First-principles data

MACE-MPA-0 (machine-learned potential) gives monoclinic NbWCu2Al4 (C2) a lowest optical phonon frequency at Γ (imaginary shown as negative) of 21.23 cm^-1.

vdW-DF3-opt2 gives hexagonal Ba2SrBr6 (P-62m) a lowest optical phonon frequency at Γ (imaginary shown as negative) of 52.28 cm^-1.

PBEsol predicts that tetragonal Pb2OPo (P4/nmm) has a lowest optical phonon frequency at Γ (imaginary shown as negative) of -79.22 cm^-1.

MACE-MPA-0 (machine-learned potential) gives Y2NiAl4Si2 (I4/mmm) a lowest optical phonon frequency at Γ (imaginary shown as negative) of 96.73 cm^-1.

PET-OMat-S (machine-learned potential) predicts that tetragonal Cs2GeClBr5 (I4mm) has a lowest optical phonon frequency at Γ (imaginary shown as negative) of 26.29 cm^-1.

PET-OMat-S (machine-learned potential) gives VMoSiC3 (P3m1) a lowest optical phonon frequency at Γ (imaginary shown as negative) of 51.10 cm^-1.

MACE-MPA-0 (machine-learned potential) predicts that orthorhombic Ca3AlNSb2 (Immm) has a lowest optical phonon frequency at Γ (imaginary shown as negative) of -60.01 cm^-1.

MACE-MPA-0 (machine-learned potential) gives orthorhombic Ta3CoPd2Ge3 (Amm2) a lowest optical phonon frequency at Γ (imaginary shown as negative) of 59.06 cm^-1.